formula; space group; case; method; remark; result
simple cubic antimony; -; -; DFT (r2SCAN); -; ⟨vF⟩ 16.59 10⁵ m/s
B2 IrAl; Pm-3m; -; DFT (PBE); -; "⟨vF⟩ 4.363 10⁵ m/s; orientationally averaged unscreened plasma frequency 4.363 eV; direction-averaged ρλ 23.00 10⁻¹⁶ Ω m²"
FeMnNi2; I-4m2; +3.6% biaxial (001) strain at constant perpendicular cell length; DFT (PBEsol); not the ground state; "⟨vF⟩ 2.868 10⁵ m/s; largest local spin magnetic moment μ_spin 3.271 μB; ΔE vs. the undeformed cell 31.68 meV atom⁻¹; ⟨σ∥⟩ (tension positive) 11.90 GPa"
Pt3Ag; Pm-3m; on the lattice of Pt3Zn; DFT (r2SCAN); -; ⟨vF⟩ 4.694 10⁵ m/s
TbCd2Ga; Fm-3m; -; DFT (PBEsol); -; "⟨vF⟩ 1.369 10⁵ m/s; spin polarisation in the vicinity of the Fermi level -77.88 %; largest local spin magnetic moment μ_spin 5.622 μB"
WNb2; P-3m1; +0.5% biaxial strain in the (0001) plane; DFT (PBE); doubtful; ⟨vF⟩ 4.725 10⁵ m/s
AgAuBiCu; P3m1; -; DFT (PBE); doubtful; ⟨vF⟩ 8.811 10⁵ m/s
Ru (ruthenium); Fm-3m; 4 GPa; DFT (PBEsol); doubtful; ⟨vF⟩ 7.028 10⁵ m/s
SiSn; P-3m1; -; DFT (PBEsol); doubtful; ⟨vF⟩ 4.396 10⁵ m/s
LuPb2; I4/mmm; -; DFT (PBE); doubtful; ⟨vF⟩ 6.481 10⁵ m/s
full-Heusler Co2MnSb; -; -; DFT (LDA); -; "⟨vF⟩ 2.661 10⁵ m/s; largest local spin magnetic moment μ_spin 3.314 μB"
CoSi2W; P4/mmm; -; DFT (PBE); doubtful; ⟨vF⟩ 3.679 10⁵ m/s